Simulation summary

B3LYP run on antifluorite dimagnesium silicide, +3% equibiaxial strain in (110) finished: calculated band gap = 0.99 eV; vs experiment: unstrained Mg2Si (cubic, Fm-3m): band gap 0.77 eV
HSE06 run on CsNaZnO2 (space group #15) finished: calculated band gap = 3.74 eV